Computed values

crystal & symmetry & system & theory & remark & result \\
\hline
substrate-free HfO2 film 6 cation layers thick, cut parallel to the (100) plane of the antipolar Pbca crystal & - & indexed with a = 10.0 Å, b = 5.2 Å, c = 5.0 Å, coverage of 2 H2O per 26 Å² on each surface & PBEsol on r²SCAN+rVV10 geometries & the same calculation in r2SCAN+rVV10 missed its lab check; the bare film is only metastable & average adsorption energy E_ads per H2O molecule, referenced to the clean slab (negative if favourable) -1.726 eV \\
bare (0001)-oriented cobalt surface & - & ordered monolayer of the carboxylic acid C19H38O2 (R-COOH → RCOO* + ½ H2, R = octadecyl), areal density 5.44 nm⁻², 2-molecule supercell & r²SCAN+rVV10 on rev-vdW-DF2 geometries & this kind of calculation missed its lab check; such changes were mostly too negative & work-function modification Δϕ due to the coating -1.61 eV \\
short-circuited Mo(110)/wurtzite Al0.67Sc0.33N(0001)/Mo(110) capacitor & - & 8 cation planes thick, ordered alloy with zigzag chains of the rarer cation, bcc Mo strained to fit the film, abrupt single-domain model, with 1/3 N added for each outermost cation at its top interface, polarized away from the top interface, at the interface that the polarization points toward & r²SCAN+rVV10 & not checked against measurements; an electrode reconstructed & distance along the interface normal from the film's last cations to the 1st electrode layer 2.59 angstrom; electrode rumpling (first atomic layer) 0.42 angstrom; Bader charge per unit area of the electrode half nearer the interface -3.20 e/nm²; mean N Bader charge (outermost N sites of the film) -2.21 e; furthest extent of the film's nitrogen beyond its last cation layer towards the electrode -0.31 angstrom \\
bare hexagonal La2O3(0001) & - & ordered monolayer of the phosphonic acid C8H19O3P (R-PO(OH)2 → RPO3H* + H*, R = octyl, H* on a surface anion), 4.99 molecules per nm², 2 per cell & r²SCAN+rVV10 on rev-vdW-DF2 geometries & this kind of calculation missed its lab check; such changes were mostly too negative; protons moved, so the layer isn't quite the equation's product; includes a rearrangement of the surface & WF shift vs. uncoated substrate (flat-band vacuum-level step) -0.02 eV \\
polar orthorhombic (Pca21) Hf0.5Zr0.5O2 with Tm on 6.25% of the cation sites and compensating vacancies on 1.56% of the O sites & - & stress-free, one quasi-random Hf15Zr15Tm2O63 cell, single domain, axis 1 the long one and 3 along the polarization as counted from fluorite & r²SCAN+rVV10 & not checked against measurements & piezoelectric modulus e33 -1.39 C/m2; piezoelectric modulus e31 -1.26 C/m2; piezoelectric modulus e32 -1.55 C/m2; piezoelectric modulus e15 -0.18 C/m2; piezoelectric modulus e24 0.66 C/m2 \\
amorphous InZnO_x (In/Zn = 2/1) & - & O atom (bonded to 3 In and 1 Zn; 3.45 Å from the defect) at an O vacancy (charge +2; the missing O was bonded to 4 In and 1 Zn; nearest metals Zn at 2.3 Å, In at 2.4 Å, In at 2.4 Å, In at 2.5 Å and In at 2.8 Å) & LAK on r²SCAN geometries & such values missed their lab check; a learned potential made the glass; includes a lasting rearrangement of the glass & C_Q(¹⁷O) 4.93 MHz \\
surface reaction pentane-2,4-dionate(a) → CH3CCHC(CH3)O(a) + O(a) over Al/Ru-terminated RuAl(110) & - & acac: acetylacetonate & harmonic transition-state theory on RPBE//rev-vdW-DF2 & - & log10 k_fwd (s⁻¹) at 200 °C 7.8; log10 k_fwd (s⁻¹) at 300 °C 8.8; log10 k_fwd (s⁻¹) at 400 °C 9.5; log10 of the reverse rate constant in s⁻¹ at 300 °C, per site at unit coverages 3.8 \\
F-decorated V_O near the interface between the (100) face of orthorhombic Hf0.5Zr0.5O2 and amorphous SiO2 & - & 5.7 Å into the a-SiO2 from interface 1 & HSE & one site in one model; includes a wider rearrangement of the stack; not checked against measurements & binding energy (positive if bound) relative to interstitial F 5.9 Å into the amorphous SiO2 (Fermi level at the VBM of orthorhombic Hf0.5Zr0.5O2) 2.87 eV; binding energy (positive if bound) relative to interstitial F 5.9 Å into the amorphous SiO2 (Fermi level at mid-gap of orthorhombic Hf0.5Zr0.5O2) 2.87 eV \\
fragmentation of adsorbed CHNH into CH and NH adspecies on Al-terminated Ni2Al3(10-11) & - & - & rev-vdW-DF2 & this method missed its lab check & forward barrier Ea,fwd, referenced to the adsorbed reactant 1.41 eV \\
zincblende AlAs & F-43m & vacancy-assisted diffusion of substitutional La on Al sites, path: the lowest for long-range travel, charge -3 & HSE & not checked against measurements & migration barrier 2.43 eV; migration volume (positive if pressure raises the barrier) -6.2 Å^3; rate of change of the diffusion barrier with equibiaxial tensile strain in the (001) plane, lowest value over orientations -27 meV/%; rate of change of the diffusion barrier with equibiaxial tensile strain in the (001) plane, highest value over orientations 106 meV/%; lowest (signed) strain coefficient of the migration energy among orientations, under uniaxial tension along [110] -46 meV/%; highest change in migration barrier per unit tensile strain over all orientations, uniaxial stress along [110] 112 meV/% \\
Ir(111)-(2×2) with 0.25 ML of O in fcc sites & - & Si atom (bonded to 3 H, and to Ir of the surface) of intact adsorbed SiH3, θ = 0.98 nm⁻² & r²SCAN ΔSCF on r²SCAN+rVV10 geometries & not checked against measurements; at best metastable, as a reacted form is lower & EB(Si 2p3/2) + Φ(adsorbate-free surface) − EB(Si 2p3/2 of Si bonded to 4 H in gas-phase SiH4) -2.76 eV; Si 2p3/2 binding-energy shift excluding final-state relaxation, with the pre-adsorption surface work function added (reference: Si bonded to 4 H in gas-phase SiH4) 0.37 eV; final-state (FS) term of the Si 2p3/2 CLS (ref. Si bound to 4 H in SiH4 gas, adsorbate-free surface WF added) -3.13 eV \\
C_Si near the SiO2/4H-SiC polar-face interfaces (model 3) & - & interface 1 between 4H-SiC (Si face, (0001)) and amorphous SiO2, 5.1 Å into the SiO2, 4 O nearest neighbours & TASK & one site in one model; one charge is only metastable; the same calculation in HSE06 missed its lab check & thermodynamic transition level ε(0/-1) relative to the 4H-SiC valence band maximum 3.09 eV \\
TS1 for Si–Ge bond cleavage in SiH2(GeH3)-GeH3 (SiGe cluster model) by aqueous OH⁻ & - & 1 further explicit water, etchant at 1 mol/L, associative path; at this point: Si-O forms & ωB97M-V/SMD//B3LYP-D4 & - & Si-Ge Wiberg bond order (bond to the leaving group) 0.99; IAO partial charge of the central Si 0.35 e; intrinsic atomic orbital (IAO) charge of the departing germanium 0.22 e; WBI(Si–O, forming) 0.11 \\
third intermediate in the aqueous cleavage of the Si-N bond of SiF3-NHSiF3 (a cluster model of silicon nitride) by water & - & 3 further explicit waters, in pure water, associative path; at this point: adduct & ωB97M-V/SMD//B3LYP-D4 & - & Si-N Wiberg bond order (bond to the leaving group) 0.37; IAO partial charge of the central Si 2.02 e; intrinsic atomic orbital (IAO) charge of the departing nitrogen -1.01 e; WBI(Si–O, new bond) 0.74 \\
ScAl & Pm-3m & Nb migration by the vacancy mechanism, on Sc's site, paired with a vacancy of Sc, rich limits set by the pure elements or spontaneous vacancies, ignoring other compounds & r²SCAN & this method missed its lab check; the whole cell distorts, so it may depend on the cell's size; diffusion in real samples may be far faster & diffusion activation energy at the equilibrium vacancy concentration under Sc-rich conditions 2.75 eV; diffusion activation energy at the equilibrium vacancy concentration under Al-rich conditions 1.77 eV \\
Si(001)–Si2N2O interface & - & Si atom (bonded to 1 O at 1.67 Å, 2 N at 1.73 to 1.77 Å and 1 Si at 2.36 Å; 1.3 Å from the defect's centre; 1.1 Å into the amorphous Si2N2O from the interface) at an O vacancy (charge 0; 0.5 Å into the amorphous Si2N2O from the interface) in a stack & r²SCAN ΔSCF on HSE06 geometries & atoms' shifts narrowly missed their lab check; one small model of the interface; the frozen core made Si's shifts 12% too large in test molecules & Si 2p chemical shift relative to the same atom in the absence of the defect -0.62 eV \\
InF3 surface with (01-12) orientation & - & ligand transfer F* + SiCl4 → Cl* + SiFCl3, which hands Cl to a top In atom (originally bonded to 6 F), periodic surface cell, 1.17 nm² in area & HSE06-D3(BJ)//r²SCAN+rVV10 & r2SCAN+rVV10 missed its lab check on barriers; a more strongly bound state lies off this path & largest cumulative energy rise from any state to a later one on the reaction and desorption pathway 0.37 eV \\
HCOOH(ads) → HCO(ads) + OH(ads) on O-covered Ru(0001), initial O coverage 9.8 atoms nm⁻² & - & slab area 1.02 × 10⁻¹⁴ cm² per cell & r²SCAN+rVV10//rev-vdW-DF2 & the same calculation in rev-vdW-DF2 missed its lab check on clean surfaces' barriers; the barrier may be too high, as the path starts above the reactants' lowest state; the layer rearranges into a higher form than its reference, and a lower one may exist & forward barrier Ea,fwd, referenced to the adsorbed reactant 0.90 eV; reverse activation energy relative to the separately adsorbed products 0.46 eV; ΔETS relative to the clean surface (gas-phase reference for both) 0.49 eV \\
β-Si3N4(0001) with NH2 and NH coverages of 6.0 and 6.0 nm⁻² & - & etch step (*N)SnF3 + HCl(g) → *NH + SnClF3(g) (HCl breaking the last Sn-N back bond; once the site has reacted with 2 HF; Sn in place of the reacting Si atom; the site also has a dative bond to *NH; the site also has a dative bond to *NH2), simulation box with 1.50 nm² in-plane area & transition-state theory on HSE06-D3(BJ)//r²SCAN+rVV10 & r2SCAN+rVV10 missed its lab check on barriers; a higher saddle may lie on the way; a proton is already shared or passed in the adsorbed state; the products lie above the transition state; the saddle covers only a later part of the step & log10 of the rate constant in s⁻¹ for reaction from the adsorbed state at 25 °C -10.5; log10 of the rate constant in s⁻¹ for reaction from the adsorbed state at 250 °C -0.5; log10 of the rate constant in s⁻¹ for reaction from the adsorbed state at 600 °C 4.9 \\
hydroxylated α-cristobalite SiO2(101) with 4.9 single silanols per nm² & - & reaction O-V(NMe2)3* + H2O + H2O → O-V(NMe2)2(OH)* + HNMe2 + H2O (co-reactant's ligand exchange; following O-H* + V(NMe2)4 → O-V(NMe2)3* + HNMe2; the grafted V is bonded to one O of the surface), slab model with a 1.63 nm² lateral cell & RPBE//r²SCAN+rVV10 & not checked against measurements; the reference surface isn't in its lowest form; the reference surface relaxed to a lower form & E_ads of both co-adsorbed molecules before reaction (negative if bound) -0.12 eV; overall reaction energy, from separated reactants to separated products -0.38 eV; reaction energy for the lowest-energy site found, between separated reactants and separated products -0.74 eV; reaction energy to the adsorbed product state, referenced to the separated reactants, before desorption 0.05 eV; total desorption energy for the two gaseous byproducts -0.43 eV \\
thermal ALD of HfSi on Si-terminated HfSi(210) (axes b < c < a) from Hf(N(CH3)2)4, then SiHCl3, then H2 & - & doses: 10 Pa for 2 s then 100 Pa for 10 s then 100 Pa for 10 s, with 5 s purges & a mean-field microkinetic model on RPBE//rev-vdW-DF2 (worse than guessing on published processes) & this model missed its lab check; growth from the precursor alone may be false; the model has no sink for the precursor's carbon, so any that stays limits growth; some by-products' volatility is assumed; saturation is unsure, as dense layers rebuild the surface; no growth of HfSi; that may be false, as this functional puts deposition too far uphill; not yet steady & net Hf atom uptake per ALD cycle at 100 °C 0.00 atoms/nm²; net Si atom uptake per ALD cycle at 100 °C 0.023 atoms/nm²; net Hf atom uptake per ALD cycle at 200 °C 0.00 atoms/nm²; net Si atom uptake per ALD cycle at 200 °C 0.036 atoms/nm² \\
In-Ga-Zn oxide (amorphous, 1:4:1 metal atomic ratio) & - & Ga atom (bonded to 4 O; 2.74 Å from the defect) at interstitial H (charge -1; as H on metal; nearest metals Ga at 1.7 Å, Ga at 1.8 Å, Ga at 2.7 Å, Ga at 2.9 Å and Zn at 3.2 Å) & LAK on r²SCAN geometries & such values missed their lab check; a learned potential made the glass; usually not the lowest form at this charge & quadrupole interaction constant C_Q of the ⁷¹Ga nucleus 19.5 MHz \\
TiSi2 & Cmcm & Ag on Ti's site & RPBE on r²SCAN geometries & not checked against measurements & heat of solution of silver (references: bulk Ag and bulk Ti) 4.30 eV \\
an extra Ni atom in densified amorphous SiO2 & - & charge +3, mean over cells' lowest sites & r²SCAN & this method missed its lab check; the glass is a bond-switching model; charge or spin leaves the guest in some cells; an electronic state is unsure & shortest Ni–X distance (X = any atom) 1.98 angstrom \\
zincblende SiGe & F-43m & complex of an O interstitial defect and a P-on-Ge substitution (O(i)–P(Ge)), an ordered alloy, charge -1, C2v symmetry, local vibrational mode: the 4th highest of 8 & r²SCAN & - & harmonic vibrational wavenumber 432 cm^-1 \\
InGaZnO4 (space group R3m) doped with 1.4×10²¹ cm⁻³ Se on 11.1% of the Ga sites & - & Ga and Zn on separate crystal planes, periodically arranged neutral dopants, cell fixed to the undoped r2SCAN one, site point group m, spin-orbit interaction omitted & HSE06 on r²SCAN geometries & not checked against measurements; another form is close in energy, and other methods may prefer it & mean energy of the majority-spin Se p level in the conduction band (above the valence band edge) 5.64 eV; bottom of the majority-spin Se p level in the conduction band (above the valence band edge) 5.57 eV; top of the majority-spin Se p level in the conduction band (above the valence band edge) 5.67 eV; filling of the majority-spin Se p level in the conduction band 0.0 %; share on Se of the majority-spin Se p level in the conduction band 40 % \\
bulk crystalline ZnCl2 & Pna21 & etch reaction ZnCl2(s) + 2 HI(g) → ZnI2(g) + 2 HCl(g) & r²SCAN+rVV10 & - & ΔE_overall per atom removed 1.09 eV \\
anatase TiO2 & I41/amd & complex of an Y-on-Ti substitution and an Al-on-Ti substitution (YTi–AlTi), charge -1, spin 1/2, about Cs symmetry, nucleus: O with 3 Ti at 1.92 to 2.00 Å, 2.69 Å from the atom with the most spin, mean of 2 alike & r²SCAN on HSE06 geometries & this charge is never the stable one; the sign means little, as η is near 1 & nuclear quadrupole coupling constant of ¹⁷O -0.98 MHz \\
amorphous InZnO_x (In/Zn = 1/2) & - & O atom (bonded to 1 In and 3 Zn; 2.85 Å from the defect) at an O vacancy holding one H (charge -1; as H on metal; the missing O was bonded to 1 In and 3 Zn; nearest metals Zn at 1.9 Å, Zn at 2.1 Å, In at 2.3 Å, Zn at 2.4 Å and Zn at 2.8 Å) & r²SCAN & not checked against measurements; a learned potential made the glass; it may ionize in a larger cell; metals trap two of the electrons, and in HSE06 such forms are almost never as stable as charge +1; without the cell's charged background, about 0.2 eV higher per unit of positive charge; with the core hole its sign may differ & ΔEB(O 1s, initial state) with respect to the pristine-film O average -0.09 eV; defect-induced initial-state shift in the O 1s binding energy of the same atom -0.09 eV \\
amorphous In-Ga oxide (In:Ga = 1:1) & - & O atom (bonded to 2 In and 1 Ga; 3.73 Å from the defect) at an O vacancy with one H 3.2 Å away (charge -1; as H on metal; the missing O was bonded to 3 In and 1 Ga; the metals nearest to the vacant site are Ga at 1.7 Å, In at 1.8 Å, In at 2.5 Å, Ga at 3.6 Å and Ga at 3.7 Å) & HSE06 on r²SCAN geometries & such values missed their lab check; a learned potential made the glass; metals trap two of the electrons, and in HSE06 such forms are almost never as stable as charge +1 & C_Q(¹⁷O) 3.93 MHz \\
bare (111)-oriented rhodium surface & - & O atom (in C3NiO3; bonded to C; O-C 1.17 Å; one of 2 alike) of the adsorbed product of the step Ni(CO)4 → Ni(CO)3* + CO*, θ = 1.01 nm⁻² & RPBE ΔSCF on r²SCAN+rVV10 geometries & not checked against measurements; the product may have lower forms & O 1s BE shift (after adding the work function of the surface without adsorbates, reference: O attached to C in Ni(CO)4 vapor) -3.89 eV \\
c-BN & - & C-on-N substitution (CN), total magnetic moment 0 μB for q = +1 and 1 μB for q = 0 & r²SCAN & one charge would lose its carrier to a band; such barriers missed their lab check, and real ones can be far lower & classical hole capture barrier at charge 0 from the configuration coordinate diagram 0.13 eV \\